amorphous phase of InGaZnO4 (270 K/ps quench), O atom (bonded to 1 In, 1 Ga and 2 Zn; 3.10 Å from the defect) at an O vacancy (charge 0; the missing O was bonded to 2 In and 2 Zn; nearest metals In at 1.4 Å, Zn at 2.0 Å, Zn at 2.0 Å, Zn at 3.3 Å and Ga at 3.3 Å); r2SCAN (remark: such values missed their lab check; a learned potential made the glass; the structure isn't a minimum in HSE06; includes a lasting rearrangement of the glass); quadrupole coupling C_Q of ¹⁷O -2.07 MHz; field-gradient asymmetry η 0.36